AuGe2Pd [P21/m]; DFT (r2SCAN); mean Pd Bader volume: 17.1 Å³; mean Au Bader volume: 20.9 Å³; mean Ge Bader volume: 16.0 Å³
GeMoO6V [Pc]; r²SCAN+U; atomic volume: 10 Å^3/atom
Br8H2Np [C2/m]; r²SCAN+rVV10; energy separation to the next valence band of the same spin: 0.04 eV
Br2Pu [P-3m1]; r²SCAN+rVV10; formation energy per atom: -1.8 eV atom⁻¹
In5ScSr4 [P4/mmm]; DFT (r2SCAN); plasma energy: 4.35 eV; rms band velocity at the Fermi level: 6.69 ×10⁵ m/s; electrical resistivity times electron MFP: 18.6 ×10⁻¹⁶ Ω m²; lowest free-carrier plasma energy: 3.40 eV; maximum plasma energy ħω_p: 4.76 eV; ρ_0λ along the best axis: 16.1 ×10⁻¹⁶ Ω m²
Zr3GeN2 [P63/mmc]; DFT (r2SCAN); real dielectric function ε_1(633 nm): -15; imaginary part of the dielectric function at 633 nm: 24
H10N4NiO8S2 [P-1]; r²SCAN+U+rVV10; ρ: 2.54 g/cm3
BaMoO6Pd [P312]; DFT (r2SCAN); CBM effective mass: 3.40 m₀
Cr3SiZr2 [Cmcm]; DFT (r2SCAN); compression modulus: 105 GPa
Ca4GaMg [C2/c]; DFT (r2SCAN); plasma energy: 2.80 eV; rms band velocity at the Fermi level: 3.14 ×10⁵ m/s; electrical resistivity times electron MFP: 23.1 ×10⁻¹⁶ Ω m²; lowest free-carrier plasma energy: 2.01 eV; maximum plasma energy ħω_p: 3.59 eV; ρ_0λ along the best axis: 17.5 ×10⁻¹⁶ Ω m²
Cl6KLaSr [P-31c]; r²SCAN+rVV10; atomic volume: 33 Å^3/atom
Ca3Ga2Zn9 [Immm]; DFT (r2SCAN); ε″ (interband, 3 eV): 9.5; ε″ (interband, 5 eV): 4.7
PtRu2Zr3 [P4/mmm]; DFT (r2SCAN); electric field gradient V_zz at Ru: 2.41 ×10²¹ V/m²; η of the EFG at Ru: 0.00; size of the Ru NMR quadrupolar coupling C_Q: 26.8 MHz; highest-frequency Ru NQR line: 8.03 MHz
O4ScSr2 [I4/mmm]; DFT (r2SCAN); DOS(E_F): 0.59 per eV per atom
Cl5CuHgTl2 [Cmc21]; r²SCAN+rVV10; electric field gradient V_zz at Cu: 6.41 ×10²¹ V/m²; η of the EFG at Cu: 0.22; size of the Cu NMR quadrupolar coupling C_Q: 34.1 MHz; highest-frequency Cu NQR line: 17.2 MHz
AlAuTi [P63/mmc]; DFT (r2SCAN); average on-site plus induced spin moment μ_s per Ti: 0.96 μB
AgBa2Ga4Pd3 [P-4m2]; DFT (r2SCAN); DOS(E_F): 0.54 per eV per atom
Sr6Sn2Si [P-62m], 119Sn Mössbauer spectrum; DFT (r2SCAN); isomer shift (IS) at the Sn site relative to CaSnO3 or SnO2: 1.84 mm/s; quadrupole splitting (QS) at the Sn site: -0.31 mm/s; electric field gradient V_zz at Sn: 3.79 ×10²¹ V/m²; η of the EFG at Sn: 0.00
perovskite GeO3Zn [Pnma]; DFT (r2SCAN); C44: 125 GPa; C55: 106 GPa; C66: 108 GPa
O3PbS [Pnma]; DFT (r2SCAN); computed direct band gap deformation potential ∂E_g,dir/∂ln V: -3.99 eV; hydrostatic bulk modulus: 58.8 GPa
Y2Cr4Si3C3 [C2/c]; DFT (r2SCAN); DOS(E_F): 0.20 per eV per atom
Li2NbO3 [Immm]; DFT (r2SCAN); Nb-4d N(E_F) per eV per Nb atom: 1.02; O-2p N(E_F) per eV per O atom: 0.092
AlCo5Sc4 [P4/mmm]; DFT (r2SCAN); mean Sc Bader volume: 10.5 Å³; mean Co Bader volume: 19.3 Å³; mean Al Bader volume: 8.1 Å³
BiBrCdSe2 [Pnma]; r²SCAN+rVV10; mean Bi Bader volume: 24.7 Å³; mean Cd Bader volume: 17.6 Å³; mean Se Bader volume: 29.9 Å³; mean Br Bader volume: 33.1 Å³